DFT results

We ran HSE06 on orthorhombic CrNpS3 [#62] and found that its Heyd–Scuseria–Ernzerhof (HSE06) energy gap E_g is 0.79 eV. We ran HSE06 on FrTi2F6 [C2/c] and found that its Heyd–Scuseria–Ernzerhof (HSE06) energy gap E_g is 0.71 eV.